formula & space group & functional & result \\
\hline
HfZrNb$_2$Ge & I4/mmm & r2SCAN meta-GGA & calculated density 9.17 g/cm3; cohesion energy 6.06 eV per atom; density of states at the Fermi level 0.739 per eV per atom \\
CaBe2F6 & C2/c & DFT (PBE) & volume 14 Å³/atom \\